Calculated properties

## TaRu3Si2 (space group P4/mmm), neutral C interstitial, 24-atom cell
r2SCAN results
density of states within about 0.4 eV of the Fermi level: 0.330 states/eV per atom

## 1T-zirconium ditelluride
LDA results
remark: doubtful
density of states within about 0.4 eV of the Fermi level: 0.318 states/eV per atom

## Al$_2$Ni$_3$Co$_3$Nb$_4$ (space group Pm, #6)
MACE-MPA-0 (machine-learned potential) results
shear modulus (Hill average): 73.44 GPa
Young's modulus (Hill average): 194.9 GPa
highest zone-centre vibration of the computed cell: 404.2 cm⁻¹
Poisson's ratio (Hill average): 0.327
longitudinal speed of sound in a polycrystal: 5.954 km/s
transverse speed of sound in a polycrystal: 3.018 km/s

## L12 Rh$_3$Ta, $\mathrm{Sr_{Ta}}$ defect, 1 out of 8
r²SCAN+SOC results
density of states within about 0.4 eV of the Fermi level: 0.642 states/eV per atom

## Fe$_3$Ti$_2$Zr (space group P4/mmm, #123), neutral $\mathrm{V_{Ti}}$ defect, periodic cell with 54 atoms
r2SCAN results
mean outward shift of the defect site's first shell of neighbours: 0.070 Å
largest shift of a host atom: 0.141 Å

## Cr$_4$Mo$_3$V$_2$ (space group P$\bar{3}$m1, #164)
r²SCAN+rVV10 results
density of states within about 0.2 eV of the Fermi level: 0.505 states/eV per atom

## CrWNb$_2$C$_2$ (space group P4mm, #99), (110) facet, 8.9 Å thin film
PET-OMat-S (machine-learned potential) results
surface energy: 1.9 J/m2

## Sn$_2$Ti$_6$O (space group Fm$\bar{3}$m, #225), (111) facet, 14.3 Å thin film
LDA results
remark: doubtful: it includes the strain energy of another functional's geometry
surface energy: 1.9 J/m2

## hexagonal GaInO$_3$, $\mathrm{Be_{In}}$ defect, 1 out of 6
MACE-MPA-0 (machine-learned potential) results
substitution energy: 0.6 eV

## Ga3SeS2 (space group Cm)
r2SCAN results
remark: doubtful: it includes the strain energy of another functional's geometry
energy of formation: -0.7 eV/atom

## Nb$_2$Zr$_4$HfN$_7$ (space group Cm, #8)
r2SCAN results
density of states within about 0.4 eV of the Fermi level: 0.338 states/eV per atom

## LiOH (space group P4/nmm), neutral H vacancy, 24-atom cell
B1WC results
remark: doubtful
computed widest gap near the Fermi level: 2.974 eV

## Cr$_2$CeCSi$_2$ (space group P4/mmm, #123), neutral $\mathrm{C_{i}}$ defect, 24-atom supercell, referenced to the pure elements
PBEsol results
defect formation energy: 2.7 eV

## Pd$_4$PtZr (space group F$\bar{4}$3m, #216)
HSE06 results
highest zone-centre vibration of the computed cell: 351.4 cm⁻¹
Poisson's ratio (Hill average): 0.346
longitudinal speed of sound in a polycrystal: 4.775 km/s
transverse speed of sound in a polycrystal: 2.317 km/s
elastic Debye temperature: 307.1 K

## Sr3Pd4Bi2Sb2 (space group P-3m1), Sn substituting for Sb, 16.7% Sn
HSE06 results
density of states within about 0.4 eV of the Fermi level: 0.301 states/eV per atom

## CuAl2-type NiTa$_2$, (100) facet, 6.2 Å thin film
r2SCAN results
density of states within about 0.2 eV of the Fermi level: 1.018 states/eV per atom